First-principles data

formula  symmetry  case  functional  remark  result
LiHg3  P63/mmc  +2.4% biaxial strain in the (0001) plane  DFT (PBEsol)  doubtful  E_strained − E_unstrained 3.046 meV per atom
cadmium chloride (CdCl2)  -  2D sheet, biaxially strained in plane by +2%  MACE-MPA-0 (machine-learned potential)  -  E_strained − E_unstrained 3.733 meV per atom; mean in-plane 2D stress (positive = tensile) 0.641 N/m
Ni3Cu2Al5  P4/mmm  +3% uniaxial strain along [110], other dimensions held  DFT (PBE)  -  E_strained − E_unstrained 8.337 meV per atom; uniaxial stress σ (positive in tension) 6.950 GPa
Al6GaAs6Sb  No. 160  biaxially strained by -1% in the (0001) plane  DFT (PBE)  -  E_strained − E_unstrained 2.252 meV per atom; average of the two in-plane principal stresses (tension taken as positive) -1.468 GPa
alpha-LiH2N  No. 82  under +1.5% shear between [001] and [110]  DFT (PBEsol)  -  E_strained − E_unstrained 0.076 meV per atom; stress in shear 0.221 GPa
cobalt nickel silicide CoNi2Si6  No. 164  biaxially strained by -1.5% in the (0001) plane  DFT (PBE)  doubtful  E_strained − E_unstrained 6.334 meV per atom
tantalum vanadium niobium carbide Ta2VNb3C6  No. 12  biaxially strained by +0.75% in the (100) plane  PET-OMAD-S (machine-learned potential)  -  E_strained − E_unstrained 2.282 meV per atom; average of the two in-plane principal stresses (tension taken as positive) 4.562 GPa
sodium zinc bromide Na2ZnBr4  No. 62  -2.25% biaxial strain parallel to (001), zero out-of-plane strain  PET-OMat-S (machine-learned potential)  -  E_strained − E_unstrained 2.930 meV per atom; average of the two in-plane principal stresses (tension taken as positive) -0.701 GPa
GaAlNP  Pmc21  -1.5% biaxial strain in the (001) plane  DFT (PBEsol)  -  E_strained − E_unstrained 5.663 meV per atom; average of the two in-plane principal stresses (tension taken as positive) -4.047 GPa
CaCdO2  P4/mmm  +2.4% biaxial strain in the (001) plane  DFT-LDA  -  E_strained − E_unstrained 11.33 meV per atom; average of the two in-plane principal stresses (tension taken as positive) 5.757 GPa
Bi2RuFeO6  R3  -1.5% biaxial strain in the (0001) plane, other dimensions held  PET-OMat-S (machine-learned potential)  -  E_strained − E_unstrained 6.155 meV per atom; average of the two in-plane principal stresses (tension taken as positive) -5.146 GPa
Ge5Si  Imm2  +1% biaxial strain in the (001) plane  optB88-vdW  -  E_strained − E_unstrained 1.568 meV per atom; average of the two in-plane principal stresses (tension taken as positive) 1.104 GPa
Nb4Ta2AsP5  No. 8  under uniaxial strain of +2% in the [010] direction  DFT (PBEsol)  -  E_strained − E_unstrained 4.625 meV per atom; uniaxial stress σ (positive in tension) 4.715 GPa
tungsten disulfide (WS2)  -  2D sheet, biaxially strained in plane by -0.8%  r2SCAN meta-GGA  -  E_strained − E_unstrained 2.415 meV per atom; mean in-plane 2D stress (positive = tensile) -1.582 N/m
Fe2RhCo  P4/mmm  +1.12% shear strain between [100] and [001]  PET-OMat-S (machine-learned potential)  -  E_strained − E_unstrained 0.515 meV per atom; stress in shear 1.182 GPa
titanium vanadium silicide TiV4Si3  No. 140  biaxially strained by -2.4% in the (001) plane  DFT-LDA  -  E_strained − E_unstrained 21.78 meV per atom; average of the two in-plane principal stresses (tension taken as positive) -11.36 GPa
lithium bismuth oxide LiBiO2  No. 99  +4.5% biaxial strain parallel to (100), zero out-of-plane strain  r²SCAN+D4  -  E_strained − E_unstrained 13.91 meV per atom; average of the two in-plane principal stresses (tension taken as positive) 3.465 GPa
ZrSi5N8  Pm  +3% biaxial strain in the (010) plane, other dimensions held  PET-OMAD-S (machine-learned potential)  -  E_strained − E_unstrained 30.12 meV per atom; average of the two in-plane principal stresses (tension taken as positive) 13.31 GPa
yttrium orthoaluminate (YAlO3)  No. 155  biaxially strained by -1% in the (0001) plane  MACE-MPA-0 (machine-learned potential)  -  E_strained − E_unstrained 2.489 meV per atom; average of the two in-plane principal stresses (tension taken as positive) -3.439 GPa
Sn2SeTe  -  sheet, +1% biaxial strain in its plane  PET-OMAD-S (machine-learned potential)  -  E_strained − E_unstrained 2.037 meV per atom; mean in-plane 2D stress (positive = tensile) 0.674 N/m
EuSrVO4  I4mm  +2% uniaxial strain along [100], other dimensions held  PET-OMat-S (machine-learned potential)  -  E_strained − E_unstrained 2.597 meV per atom; uniaxial stress σ (positive in tension) 2.949 GPa
BiSb5Te9  -  sheet, -1% uniaxial strain in its plane, at right angles to a shortest lattice vector  PET-OMat-S+D3(BJ) (machine-learned potential)  -  E_strained − E_unstrained 0.435 meV per atom; σ_2D (uniaxial, tensile positive) -0.444 N/m
RuIr  P-6m2  -3.6% biaxial strain in the (0001) plane  DFT (PBEsol)  doubtful  E_strained − E_unstrained 92.84 meV per atom
zirconium tin selenide ZrSnSe4  No. 10  biaxially strained by -1.5% in the (100) plane  PBE+D3(BJ)  -  E_strained − E_unstrained 3.747 meV per atom; average of the two in-plane principal stresses (tension taken as positive) -1.582 GPa
Sn3SiO8  No. 148  +3% biaxial strain parallel to (10-10), zero out-of-plane strain  rigid-ion Morse (force field)  -  E_strained − E_unstrained 30.51 meV per atom; average of the two in-plane principal stresses (tension taken as positive) 14.62 GPa
Cd3ZnSSe3  Cm  +3% biaxial strain in the (001) plane, other dimensions held  PET-OMAD-S (machine-learned potential)  -  E_strained − E_unstrained 16.26 meV per atom; average of the two in-plane principal stresses (tension taken as positive) 3.172 GPa
SnSi3Ge4  No. 115  uniaxially strained by +1.6% along [001], zero transverse strain  GFN1-xTB (tight binding)  -  E_strained − E_unstrained 1.985 meV per atom; uniaxial stress σ (positive in tension) 1.622 GPa
Cr2TeO6  No. 136  biaxially strained by +1.5% in the (001) plane  DFT (PBE)  not the ground state; doubtful  E_strained − E_unstrained 4.689 meV per atom
copper gallium sulfide (CuGaS2)  No. 156  biaxially strained by +1% in the (0001) plane  PET-OMat-S (machine-learned potential)  -  E_strained − E_unstrained 1.795 meV per atom; average of the two in-plane principal stresses (tension taken as positive) 1.472 GPa
SnGeO4  Cmmm  +2.4% uniaxial strain along [010]  rigid-ion Morse (force field)  -  E_strained − E_unstrained 8.235 meV per atom; uniaxial stress σ (positive in tension) 10.02 GPa
titanium tungsten oxide TiWO5  No. 38  biaxially strained by -1.2% in the (001) plane  r2SCAN meta-GGA  -  E_strained − E_unstrained 6.794 meV per atom; average of the two in-plane principal stresses (tension taken as positive) -6.736 GPa
SiGe7  No. 215  +1.6% biaxial strain parallel to (111), zero out-of-plane strain  PET-OMAD-S (machine-learned potential)  -  E_strained − E_unstrained 5.807 meV per atom; average of the two in-plane principal stresses (tension taken as positive) 2.486 GPa